First-principles data

We ran DFT (r2SCAN) on Mg₄VN₄ in P1̄, no. 2 and found that its effective mass of electrons at an angle of 9° to [11̄0] is 1.6 m0, its effective mass of electrons at an angle of 24° to [110] is 5.2 m0 and its electron effective mass at 8° from the c axis is 12 m0.

When KIrCl₆ in F4̄3m, no. 216 is calculated with r2SCAN+rVV10, the N(EF) is 0.63 per eV per atom.

When Zn2MnSiO6 in P21 is calculated with r2SCAN+U, the atomic volume is 11.0 A^3/atom.

We ran r2SCAN+U on CsNiIrF₆ in Imma, no. 74 and found that its atomic volume is 15.6 A^3/atom.

We ran hybrid DFT (HSE06) on CrIrI₆ in C2, no. 5 and found that its theoretical band gap is 1.74 eV.

We ran DFT (r2SCAN) on MoFeAs in Pnma, no. 62 and found that its magnetic moment is 0.00 μB per atom.

When LaIr₂Zn₉ in I4₁/amd, no. 141 is calculated with DFT (r2SCAN), the absorption cross section per particle volume (C_abs/V) for a small sphere immersed in water, 400 to 700 nm is 17 μm²/μm³ and the absorption cross section per particle volume (C_abs/V) for a small sphere immersed in water, 700 to 1350 nm is 4.4 μm²/μm³.

We ran DFT (r2SCAN) on Ba2Mg2Ag in C2/c and found that its number of electrons in occupied 5p states per Ba atom is 6.0, its occupied Ba 5p band centre relative to EF is -14.35 eV, its number of electrons in occupied 4d states per Ag atom is 9.9 and its occupied Ag 4d band centre relative to EF is -4.87 eV.

When RbPbO₂ in P1̄, no. 2 is calculated with DFT (r2SCAN), the number of electrons in occupied 2p states per O atom is 5.0 and the occupied O 2p band center relative to the valence band maximum is -1.53 eV.

We ran DFT (r2SCAN) on Mg₅ZrAg₆ in Immm, no. 71 and found that its plasma frequency ωp is 3.91 eV, its r.m.s. Fermi speed is 5.07 ×10⁵ m/s, its interconnect figure of merit ρλ is 17.8 ×10⁻¹⁶ Ω m², its minimum plasma energy ħω_p is 2.97 eV, its ωp,max is 4.59 eV and its best-axis ρλ is 14.0 ×10⁻¹⁶ Ω m².

We ran DFT (r2SCAN) on Zn₄OF₆ in P6₃mc, no. 186 and found that its me* is 0.38 m0.

We ran r2SCAN+SOC on Sr2Sb2Se5 in Ima2 and found that its valence-band spin splitting is 64 meV, its valence-band linear Rashba/Dresselhaus spin-splitting coefficient is 2.0 eV Å, its SOC-induced conduction-band spin splitting is 87 meV and its spin-splitting coefficient αCB is 2.1 eV Å.

We ran DFT (r2SCAN) on La₆CoRu in R3̄, no. 148 and found that its elastic tensor component C11 is 50.1 GPa, its elastic tensor component C12 is 25.0 GPa, its elastic tensor component C13 is 21.0 GPa, its elastic tensor component C33 is 65.3 GPa, its elastic tensor component C44 is 10.0 GPa and its elastic tensor component C14 is -1.9 GPa.

When Y₄NiRu₂ in R3̄m, no. 166 is calculated with DFT (r2SCAN), the average QTAIM atomic volume of Y is 16.9 Å³, the average QTAIM atomic volume of Ni is 20.2 Å³ and the average QTAIM atomic volume of Ru is 33.0 Å³.

When Rb₄LaCe₃Se₈ in R3̄m, no. 166 is calculated with r2SCAN+rVV10, the formation energy per atom is -2.03 eV atom⁻¹.

When AcNiSbH in P3m1, no. 156 is calculated with DFT (r2SCAN), the N(EF) is 0.45 per eV per atom.

We ran DFT (r2SCAN) on Sc₃NiAl₂ in P4/mmm, no. 123 and found that its atomic volume is 18.1 A^3/atom.

When NaBiO₂ in C2/c, no. 15 is calculated with hybrid DFT (HSE06), the theoretical direct band gap is 2.00 eV, the theoretical band gap with SOC is 2.04 eV and the theoretical Eg^dir (with SOC) is 2.04 eV.

When Rb₃GdI₆ in C2, no. 5 is calculated with r2SCAN+rVV10, the VB effective density of states at 300 K is 2.9e+20 cm^-3, the VB1–VB2 splitting in the spin channel of the VBM is 0.00 eV and the depth of the opposite-spin valence-band top below the VBM is 0.03 eV.

When Y₅Cu₄In in P4/mmm, no. 123 is calculated with DFT (r2SCAN), the closest Y–Cu contact distance is 3.00 Å and the closest Y–In contact distance is 3.27 Å.

We ran DFT (r2SCAN) on HfTa₂Ru in Immm, no. 71 and found that its density of states at the Fermi level with spin-orbit coupling is 0.46 per eV per atom and its atomisation energy per atom including spin-orbit effects is 7.16 eV atom⁻¹.

When SrFeGe₂ in P2₁/m, no. 11 is calculated with DFT (r2SCAN), the plasma frequency ωp is 2.43 eV, the r.m.s. Fermi speed is 3.21 ×10⁵ m/s, the interconnect figure of merit ρλ is 28.6 ×10⁻¹⁶ Ω m², the minimum plasma energy ħω_p is 1.33 eV, the ωp,max is 3.68 eV and the best-axis ρλ is 13.0 ×10⁻¹⁶ Ω m².

When Ba₄HgI₅ in Immm, no. 71 is calculated with r2SCAN+rVV10, the theoretical direct band gap is 0.29 eV and the theoretical band gap with SOC is 0.31 eV.

We ran r2SCAN+U on Sc2V3O8 in P-1 and found that its shear modulus G is 76.5 GPa, its tensile modulus is 202 GPa, its transverse contraction ratio is 0.32, its mass per unit volume is 4.34 g cm⁻³, its hydrostatic bulk modulus is 187 GPa and its Ranganathan–Ostoja-Starzewski anisotropy index is 0.47.